crystal & space group & system & functional & remark & surface energy σ [J/m^2] \\
\hline
In$_5$Y$_4$Sr & P4/mmm, no. 123 & (101) slab, 11.1 Å slab & MACE-MPA-0 (machine-learned potential) & - & 0.96 \\
WTi$_2$ & P2$_1$/m, no. 11 & (010) slab, 8.9 Å slab & HSE & doubtful: it includes the strain energy of another functional's geometry & 2.26 \\